Calculated properties

When InCl3(OH2)⁺ → H2O⁺ + InCl3 (gas phase) is calculated with ωB97M-V//ωB97X-D3(BJ) (remark: not checked against measurements), the dissociation energy at 0 K is 2.96 eV.

We ran ωB97M-V//ωB97X-D3(BJ) on the gas-phase dissociation HMe-amd⁺ → Me-amd⁺ (rearranged) + H (parent molecule: N,N'-dimethylacetamidine) (remark: not checked against measurements) and found that its dissociation energy at 0 K is 4.37 eV.